DFT results

## ordered Mg₀.₅Zn₀.₅O (space group P3m1), Zn_Mg (q = 0) center, relative to the pure elements, supercell of 36 atoms
PET-OMat-S+D3(BJ) (machine-learned potential) results
formation energy: 2.53 eV